Calculated properties

## Zn0.25Mn0.75V2O4 [I41/a, No. 88], statistically disordered mixed crystal
r2SCAN+U results
average volume per atom: 11.0 A^3/atom

## Ge0.244Sn0.756 [Fd-3m], random alloy
DFT (r2SCAN) results
average volume per atom: 32.0 A^3/atom